Simulation summary

Q: What does r2SCAN meta-GGA give for Al on the Hf sublattice at the (011) twin boundary of monoclinic HfO2 (most stable site, charge -1, one solute atom per 1.13 nm²) (remark: no finite-size charge correction; the two grains differ in potential)?
A: The distance between the aluminum solute and its closest oxygen neighbor is 1.81 Å, the Bader partial charge of the Al impurity atom is 2.59 e and the site volume of the Al solute from Voronoi tessellation is 8.5 Å³.